[DFT-r2SCAN] Nb8Pd (I4/mmm, tetragonal) (remark: without LO-TO splitting): highest optical phonon frequency at Γ = 229 cm^-1